First-principles data

BaPt2Ga2(100) surface [P4/nmm], 8.9 Å film; r²SCAN+D3(BJ)+SOC; E_surf 1.05 J/m^2
Ca3Pt2In3 [P31m], Ir substituting for Pt, 1 in 6; r2SCAN meta-GGA; lattice parameter a 7.426 Å; unit-cell parameter c 4.086 Å; doped-site bond distance d_avg, averaged over the 9 nearest neighbours 2.951 Å; relative change in volume per atom 0.112 %
Ti4PdS8 [I-4m2], neutral S monovacancy (3-fold site), 26-atom cell, from the pure elements; PET-OMat-S (machine-learned potential); defect formation energy 1.55 eV
Y5Sn3 [P63/mcm], Lu substituting for Y (15-fold site), 1 in 20; BEEF-vdW (remark: doubtful: it includes the strain energy of another functional's geometry); substitution energy 0.25 eV
BaAu2(110) surface [I41/amd], 7.8 Å film; EV93 (remark: doubtful: the k-mesh, or the interpolation on it, may be too coarse); electronic density of states near the Fermi level (within about 0.2 eV) 0.329 states/eV per atom
La2TiIr3Si4 [P-4m2], neutral Ir monovacancy (5-fold site), 30-atom cell; rev-vdW-DF2; electronic density of states near the Fermi level (within about 0.4 eV) 0.622 states/eV per atom
scheelite-type ScVO4(001) surface [I41/a], 13.2 Å film; PBEsol+U; ionisation energy 7.71 eV
Ru2Co2NiAl5 [R-3m]; r2SCAN meta-GGA; C33 395.7 GPa; C44 125.8 GPa; Poisson's ratio (Hill) 0.235; longitudinal sound velocity v_l (polycrystalline) 7.349 km/s; polycrystalline shear wave velocity 4.327 km/s; θ_D from the mean sound velocity 620.9 K
ScTi2Ga4(101) surface [I4/mmm], 4.2 Å film; BEEF-vdW (remark: doubtful: it includes the strain energy of another functional's geometry); E_surf 1.43 J/m^2
SrCa2N2 [P-3m1]; r²SCAN+rVV10; formation energy from the elements -0.88 eV per atom
MnFe4Co2 [Fmm2], Ga substituting for Co (site 2 of 2), 12.5% Ga; DFT (PBEsol); electronic density of states near the Fermi level (within about 0.4 eV) 1.099 states/eV per atom; degree of spin polarisation around E_F -3.20 %; net spin magnetic moment per cell 50.47 μB; maximum atom-resolved spin moment 2.537 μB
FeCo2B, (010) film, about 10 Å thick, with Ni for the outermost Co; r2SCAN meta-GGA; WF 4.42 eV
BiSb3Se4Te2 [Cm]; rev-vdW-DF2 (remark: doubtful: the gap is so narrow that the bands may be inverted); effective mass of electrons 0.11 mₑ
rock-salt CdSe, Sb substituting for Se, 1 in 27; PET-OMAD-S+D3(BJ) (machine-learned potential); substitution energy 1.81 eV
Ba2PtGa [R3m]; r²SCAN+D3(BJ)-ATM; formation energy from the elements -0.69 eV per atom
InGaSe2 [Pmm2], 2D form, 1 layer; MACE-MPA-0+D3(BJ) (machine-learned potential); cleavage energy 0.28 J/m^2
TaMoCN [P-3m1], P substituting for C, 1 in 8; MS2; electronic density of states near the Fermi level (within about 0.4 eV) 0.322 states/eV per atom
BiRhF6 [R-3]; DFT (PBEsol); theoretical maximum bandgap in the neighbourhood of the Fermi energy 1.402 eV; theoretical E_LUMO − E_HOMO 1.402 eV
FeSi-type PdAl, vanadium substituting for Pd, 3.12% V; HSE12s; degree of spin polarisation around E_F 3.41 %; net spin magnetic moment per cell 3.337 μB; maximum atom-resolved spin moment 2.650 μB
TaMoSe4, 2D form; DFT (PBEsol); ionisation energy 5.40 eV
Mg6Pd2Cu [P-3m1], Fe substituting for Cu, 1 in 4; DFT (PBEsol); substitution energy 1.41 eV
TiNiAl6(010) surface [C2/m], 7.8 Å film; DFT-LDA (remark: doubtful: it includes the strain energy of another functional's geometry); E_surf 1.61 J/m^2
MgAl6HfN8 [C2/m], Ga substituting for Al (site 1 of 3), 1 in 12; r2SCAN meta-GGA; lattice parameter a 19.26 Å; unit-cell edge length b 2.952 Å; unit-cell parameter c 5.074 Å; doped-site bond distance d_avg, averaged over the 6 nearest neighbours 2.088 Å; relative change in volume per atom 0.861 %
InB3N4(11-20) surface [P3m1], 4.1 Å film; r²SCAN+SOC (remark: doubtful: it includes the strain energy of another functional's geometry); E_surf 0.15 J/m^2
VRu3, (111)-oriented film, about 9 Å thick; DFT-LDA; electronic density of states near the Fermi level (within about 0.2 eV) 1.024 states/eV per atom
Mg2CdZnO4 [Pm], neutral Mg monovacancy (site 1 of 4), 32-atom cell, from the pure elements; WC (remark: doubtful: it includes the strain energy of another functional's geometry); defect formation energy 8.42 eV
LaCoO3(001) surface [Pnma], 8.1 Å film; r2SCAN meta-GGA; average nearest-neighbor distance 1.977 Å; slab thickness between the outermost nuclei 7.573 Å; min. internuclear distance 1.830 Å
Ir6Rh6Ti3Al [Fmm2]; DFT (PBEsol); formation energy from the elements -0.62 eV per atom
Ta3Cr8Ga [P3m1], Fe substituting for Cr (site 2 of 4), 1 in 24; r2SCAN meta-GGA; electronic density of states near the Fermi level (within about 0.4 eV) 0.734 states/eV per atom
Ta2NbVO10 [Amm2], neutral Nb antisite on the Ta site (site 1 of 2), 28-atom cell; HSE06 hybrid DFT; theoretical maximum bandgap in the neighbourhood of the Fermi energy 3.441 eV; theoretical E_LUMO − E_HOMO 3.441 eV
Ti2V2W3(10-11) surface [R-3m], 11.2 Å film; r2SCAN meta-GGA; E_surf 2.57 J/m^2
Zr4SnSe10 [C2/m], 2D form, 2 layers; rVV10; ionisation energy 5.86 eV